DFT results

When Al6P4SbAs in Cm is calculated with PBEsol, the volume is 22.1 Å³/atom.

We ran r2SCAN on the (11-20) facet of ZrNb3C2N2 in P3m1 (slab thickness = 4.6 Å) and found that its density of states within about 0.2 eV of the Fermi level is 0.715 states/eV per atom.

We ran r2SCAN on Al3NPAs in P3m1 and found that its lattice constant a is 3.661 Å, its lattice constant c is 9.079 Å, its density is 3.165 g/cm³, its mean distance to the nearest neighbour is 2.147 Å and its shortest distance between two atoms is 1.885 Å.

When the neutral oxygen vacancy (site 1 of 4) in CdZn3O4 in P3m1 (32-atom supercell) is calculated with PBEsol, the mean outward shift of the defect site's first shell of neighbours is -0.141 Å and the largest shift of a host atom is 0.429 Å.